Calculated properties

## In0.6875Ga0.3125Sb/indium antimonide heterostructure, (110) orientation, at the in-plane lattice constant of In0.6875Al0.3125Sb
HSE06 + SOC results
valence band offset E_v(first layer) − E_v(second layer): -0.070 eV
calculated band gap of the second layer: 0.153 eV

## InP0.125Sb0.875/In0.4375Al0.5625As0.125Sb0.875 heterostructure, (001) orientation, at the in-plane lattice constant of InP0.25Sb0.75
HSE06 + SOC results
remark: the electron barrier from the first layer into the second and hole barrier from the first layer into the second missed their lab checks
valence band offset E_v(first layer) − E_v(second layer): 0.207 eV
calculated band gap of the first layer: 0.111 eV

## In0.3125Al0.5625Ga0.125N/In0.1875Al0.8125N heterostructure, (0001) orientation, at the in-plane lattice constant of GaN
HSE06 + SOC results
remark: this method failed a lab check: barrier for holes
valence band offset E_v(first layer) − E_v(second layer): 0.267 eV

## In0.3125Al0.6875N/Al0.8125Ga0.1875N heterostructure, (0001) orientation, at the in-plane lattice constant of GaN
HSE06 + SOC results
remark: this method failed a lab check: barrier for holes
valence band offset E_v(first layer) − E_v(second layer): 0.211 eV

## Ba0.5Pb0.5Zr0.5Sn0.5O3/LaLuO3 on Ba0.5Pb0.5Zr0.5Sn0.5O3(001)
a dielectric-dependent hybrid + SOC results
remark: the hole barrier from the first layer into the second missed its lab check
valence band offset E_v(first layer) − E_v(second layer): -0.092 eV

## Al0.5Ga0.5N/In0.1875Ga0.8125N heterostructure, (0001) orientation, at the in-plane lattice constant of GaN
HSE06 + SOC results
remark: this method failed a lab check: barrier for holes
valence band offset E_v(first layer) − E_v(second layer): -0.522 eV

## Al0.625Ga0.375N/In0.1875Al0.8125N heterostructure, (0001) orientation, at the in-plane lattice constant of GaN
HSE06 + SOC results
remark: this method failed a lab check: barrier for holes
valence band offset E_v(first layer) − E_v(second layer): 0.024 eV

## gallium nitride/In0.25Al0.75N heterostructure, (0001) orientation, at the in-plane lattice constant of Mg0.0625Zn0.9375O
HSE06 + SOC results
remark: this method failed a lab check: barrier for holes
valence band offset E_v(first layer) − E_v(second layer): 0.387 eV

## In0.1875Al0.8125N/Al0.5625Ga0.4375N on GaN(0001)
HSE06 + SOC results
remark: this method failed a lab check: barrier for holes
valence band offset E_v(first layer) − E_v(second layer): -0.069 eV

## In0.3125Al0.6875N/Al0.625Ga0.375N heterostructure, (0001) orientation, at the in-plane lattice constant of GaN
HSE06 + SOC results
remark: this method failed a lab check: barrier for holes
valence band offset E_v(first layer) − E_v(second layer): 0.136 eV

## In0.125Al0.875N/In0.25Al0.75N on GaN(0001)
HSE06 + SOC results
remark: this method failed a lab check: barrier for holes
valence band offset E_v(first layer) − E_v(second layer): -0.138 eV

## In0.1875Ga0.8125N/In0.25Al0.75N heterostructure, (10−10) orientation, at the in-plane lattice constant of GaN
HSE06 + SOC results
remark: this method failed a lab check: barrier for holes
valence band offset E_v(first layer) − E_v(second layer): 0.498 eV

## In0.1875Ga0.8125N/In0.1875Al0.375Ga0.4375N heterostructure, (0001) orientation, at the in-plane lattice constant of GaN
HSE06 + SOC results
remark: this method failed a lab check: barrier for holes
valence band offset E_v(first layer) − E_v(second layer): 0.237 eV

## La0.5Y0.5LuO3/PbZr0.25Sn0.75O3 on PbZr0.25Sn0.75O3(001)
a dielectric-dependent hybrid + SOC results
remark: the hole barrier from the first layer into the second missed its lab check
valence band offset E_v(first layer) − E_v(second layer): -0.230 eV

## gallium antimonide/In0.75Ga0.25As0.375Sb0.625 heterostructure, (110) orientation, at the in-plane lattice constant of GaSb
HSE06 + SOC results
valence band offset E_v(first layer) − E_v(second layer): 0.028 eV
calculated band gap of the second layer: 0.147 eV

## InAs0.6875Sb0.3125/Al0.5625Ga0.4375Sb heterostructure, (001) orientation, at the in-plane lattice constant of InAs0.6875Sb0.3125
HSE06 + SOC results
valence band offset E_v(first layer) − E_v(second layer): -0.109 eV
calculated band gap of the first layer: 0.073 eV

## In0.125Al0.375Ga0.5N/In0.1875Al0.8125N heterostructure, (0001) orientation, at the in-plane lattice constant of ZnO
HSE06 + SOC results
remark: this method failed a lab check: barrier for holes
valence band offset E_v(first layer) − E_v(second layer): 0.168 eV

## In0.125Ga0.875N/In0.1875Al0.8125N on GaN(10−10)
HSE06 + SOC results
remark: this method failed a lab check: barrier for holes
valence band offset E_v(first layer) − E_v(second layer): 0.495 eV